V2ReCuAs2 in Imma by PET-MAD-S 1.6 (machine-learned potential) (remark: doubtful: the cell and its end members may not have kept one structure) -> VCuAs–VReAs mixing energy (P4/nmm endmembers as reference) -17.72 meV/atom
V$_{4}$ReCu$_{3}$As$_{4}$ in I4mm by HSEsol (remark: doubtful: the cell and its end members may not have kept one structure) -> VCuAs–VReAs mixing energy (P4/nmm endmembers as reference) -37.56 meV/atom
V$_{4}$CuRe$_{3}$As$_{4}$ in I4mm by GGA-PBEsol (remark: doubtful: the cell and its end members may not have kept one structure) -> VCuAs–VReAs mixing energy (P4/nmm endmembers as reference) -35.56 meV/atom